r2SCAN on r2SCAN+rVV10 geometries predicts that a surface Mo atom (bonded to O and 10 Mo, and to C of the adsorbate; 1.1 Å below the adsorbate-free surface's top heavy atom; one of 3 alike) beside intact adsorbed C2H4 on half-monolayer (2×1) phase of O in triply coordinated sites on Mo(110) (adsorbed at an areal density of 0.89/nm²) (remark: a bond of the surface opens) has an initial-state Bader charge of Mo (no core hole) of 0.52 e, a Bader charge on Mo in the core-hole state, including the charge of the hole of 0.08 e and a range (max − min) of Mo 3d5/2 shifts over like atoms in the initial-state approximation of 0.15 eV.